crystal, system, functional, remark, "N_broken (back bonds, per cell)"
"initially bare α-quartz SiO2(0001), closed by siloxane bridges, after replacing 3.5 O per nm² by 2 F each", 1.44 nm² cell, r2SCAN+rVV10, "a rebuilt layer, which a real surface needn't reach", 12